1. tetragonal (P42/nmc) Hf₀.₅Zr₀.₅O₂:Ga with Ga at a cation-site fraction of 18.8% and compensating V_O at an O-site fraction of 4.69%, fully relaxed, single Hf₁₃Zr₁₃Ga₆O₆₁ SQS: HSE06 (remark: not checked against measurements; the tetragonal cell is distorted, and is tetragonal only on average) minimum pseudocubic lattice parameter 5.034 Å, length of the middle pseudocubic axis 5.080 Å, longest pseudocubic lattice constant 5.185 Å
2. monoclinic Hf₀.₅Zr₀.₅O₂ (P21/c) alloyed with Y and Ta at 6.25% and 6.25% of the metal sites, respectively, in-plane lattice fixed to the polar phase's (001) plane at 0% biaxial strain, most stable orientation of this phase, one Hf₁₄Zr₁₄Y₂Ta₂O₆₄ special quasirandom structure: r2SCAN (remark: not checked against measurements) minimum pseudocubic lattice parameter 5.061 Å, length of the middle pseudocubic axis 5.273 Å, longest pseudocubic lattice constant 5.297 Å
3. antipolar orthorhombic (Pbca) HfO2, clamped to the polar phase's (011) plane at -3% biaxial strain, in its own lowest orientation: PBEsol (remark: not checked against measurements) minimum pseudocubic lattice parameter 5.002 Å, length of the middle pseudocubic axis 5.033 Å, longest pseudocubic lattice constant 5.071 Å
4. Al-doped antipolar orthorhombic Pbca HfO₂ with 6.25% Al on the cation sites and 1.56% charge-compensating O vacancies on the O sites, in-plane lattice fixed to the polar phase's (111) plane at -3% biaxial strain, most stable orientation of this phase, one Hf₃₀Al₂O₆₃ special quasirandom structure: PBEsol (remark: not checked against measurements) minimum pseudocubic lattice parameter 4.922 Å, length of the middle pseudocubic axis 4.975 Å, longest pseudocubic lattice constant 5.138 Å
5. antipolar orthorhombic (Pbca) ZrO2 with Ge on 12.5% of the cation sites, with the dopants filling adjacent cation planes in turn, normal to the polar phase's c axis, fully relaxed Zr₂₈Ge₄O₆₄ supercell: r²SCAN+rVV10 (remark: not checked against measurements) minimum pseudocubic lattice parameter 5.016 Å, length of the middle pseudocubic axis 5.021 Å, longest pseudocubic lattice constant 5.238 Å
6. Ce-doped m-ZrO₂ (P21/c), 6.25 cat% Ce, in-plane lattice fixed to the polar phase's (111) plane at +2% biaxial strain, most stable orientation of this phase, one Zr₃₀Ce₂O₆₄ special quasirandom structure: r2SCAN (remark: not checked against measurements) minimum pseudocubic lattice parameter 5.016 Å, length of the middle pseudocubic axis 5.173 Å, longest pseudocubic lattice constant 5.373 Å
7. tetragonal (P42/nmc) Hf₀.₅Zr₀.₅O₂:La with La at a cation-site fraction of 6.25% and compensating V_O at an O-site fraction of 1.56%, fully relaxed, single Hf₁₅Zr₁₅La₂O₆₃ SQS: LDA (remark: not checked against measurements; the tetragonal cell is distorted, and is tetragonal only on average) minimum pseudocubic lattice parameter 5.065 Å, length of the middle pseudocubic axis 5.069 Å, longest pseudocubic lattice constant 5.126 Å
8. t-phase ZrO₂ (space group P42/nmc), lattice-matched to the polar phase's (001) plane under -1% biaxial strain, in its own preferred orientation by energy: LDA (remark: not checked against measurements) minimum pseudocubic lattice parameter 4.966 Å, length of the middle pseudocubic axis 5.043 Å, longest pseudocubic lattice constant 5.161 Å
9. HfO₂:Sr (Pca2₁, 3.12% cation-site substitution, 1.56% of O sites vacant for charge balance), in-plane lattice fixed to the polar phase's (001) plane at -3% biaxial strain, most stable orientation of this phase, one Hf₃₁SrO₆₃ special quasirandom structure: r²SCAN+rVV10 (remark: not checked against measurements) minimum pseudocubic lattice parameter 4.872 Å, length of the middle pseudocubic axis 5.086 Å, longest pseudocubic lattice constant 5.300 Å
10. In-doped antipolar orthorhombic Pbca ZrO₂ with 6.25% In on the cation sites and 1.56% charge-compensating O vacancies on the O sites, fully relaxed, single Zr₃₀In₂O₆₃ SQS: r2SCAN (remark: not checked against measurements) minimum pseudocubic lattice parameter 5.053 Å, length of the middle pseudocubic axis 5.117 Å, longest pseudocubic lattice constant 5.269 Å
11. antipolar orthorhombic (Pbca) ZrO2 with Sr on 6.25% of the cation sites and compensating vacancies on 3.12% of the O sites, with the dopants filling adjacent cation planes in turn, normal to the polar phase's c axis, fully relaxed Zr₃₀Sr₂O₆₂ supercell: LDA (remark: not checked against measurements) minimum pseudocubic lattice parameter 5.016 Å, length of the middle pseudocubic axis 5.081 Å, longest pseudocubic lattice constant 5.217 Å
12. tetragonal (P42/nmc) Hf0.5Zr0.5O2 with Cr on 12.5% of the cation sites and compensating vacancies on 3.12% of the O sites, stress-free, one quasi-random Hf14Zr14Cr4O62 cell: PBEsol (remark: not checked against measurements; the tetragonal cell is distorted, and is tetragonal only on average) minimum pseudocubic lattice parameter 5.029 Å, length of the middle pseudocubic axis 5.058 Å, longest pseudocubic lattice constant 5.122 Å